Computed values

| crystal | system | theory | remark | result |
|---|---|---|---|---|
| (101) face of alpha-cristobalite SiO2 carrying 4.9 hydroxyls per square nanometre as single silanols | N atom (in C6H19N3OTa; bonded to 2 C and Ta; N-C 1.45 to 1.46 Å, N-Ta 2.00 Å) of the adsorbed product of the step O-Ta(NMe2)4* + H2O → O-Ta(NMe2)3(OH)* + HNMe2 (earlier: Ta(NMe2)5 binds at O-H and loses NMe2 as HNMe2), adsorbed at a surface density of 0.61 × 10¹⁴ per cm² | r2SCAN ΔSCF on r2SCAN+rVV10 geometries | its lab check passed, but had no case like this; the product may have lower forms | N 1s BE (vs. E_vac of the adsorbate-free surface, one-point calibration to experiment) 403.60 eV |
| amorphous Si3N4 with 4.3 NH2 and 4.3 NH per nm² | surface N atom (bonded to 2 H and Si, and to In of the adsorbate; 0.9 Å below the adsorbate-free surface's top heavy atom) beside intact adsorbed InMe3, coverage 0.86 per nm² | PBEsol ΔSCF on r2SCAN+rVV10 geometries | its lab check passed, but had no case like this; one small patch, and a learned potential made the glass; the surface is metastable, as it has a lower form; at best metastable, as a reacted form is lower | N 1s BE (vs. E_vac of the adsorbate-free surface, one-point calibration to experiment) 402.81 eV; N 1s chemical shift referenced to the substrate's own N 1s line 1.64 eV |
| NH2/H-terminated AlN(10-10) (one NH2 on each top-layer Al, one H on each top-layer N) | surface N atom (bonded to H and Al, and to Si of the adsorbate; level with the adsorbate-free surface's top heavy atom) beside the adsorbed product of the step N-H* + SiH2Cl2 → N-SiH2Cl* + HCl, adsorbed at a surface density of 1.08 × 10¹⁴ per cm² | PBEsol ΔSCF on r2SCAN+rVV10 geometries | its lab check passed, but had no case like this; the product may have lower forms | N 1s BE (vs. E_vac of the adsorbate-free surface, one-point calibration to experiment) 400.99 eV; N 1s chemical shift referenced to the substrate's own N 1s line 0.05 eV |
| dimerized Si(100) (2×1) fully covered by NH2/H pairs, one per dimer, with the NH2 groups in line along one side of the row | surface N atom (bonded to 2 H and Si, and to Hf of the adsorbate; 0.1 Å below the adsorbate-free surface's top heavy atom) beside the adsorbed product of the step N-H* + Hf(NEtMe)4 → N-Hf(NEtMe)3* + HNEtMe, adsorbed at a surface density of 0.85 × 10¹⁴ per cm² | r2SCAN ΔSCF on r2SCAN+rVV10 geometries | its lab check passed, but had no case like this; the product may have lower forms | N 1s BE (vs. E_vac of the adsorbate-free surface, one-point calibration to experiment) 403.00 eV |
| (2×2)-O_hcp/Ru(0001) at θ_O = 0.25 | N atom (bonded to 2 C and Mo, and to Ru of the surface; one of 2 alike) of intact adsorbed Mo(NMe2)4, adsorbed at a surface density of 0.99 × 10¹⁴ per cm² | RPBE ΔSCF on r2SCAN+rVV10 geometries | its lab check passed, but had no case like this; partly dissociated, with a bond stretched by over 18% | N 1s XPS peak position on a Fermi-referenced binding-energy scale calibrated with one measured line 397.87 eV |